DFT results

Task: estimate the r²SCAN+SOC result for the (100) surface of Pt2LaMg2 (I4/mmm) (film thickness 4.1 Å) (remark: doubtful: it includes the strain energy of another functional's geometry).
Answer: surface energy 1.14 J/m2

Q: What does r²SCAN+rVV10 give for the (11-20) surface of GaCrTaC (P-3m1) (film thickness 7.5 Å)?
A: The theoretical band gap is 0.00 eV.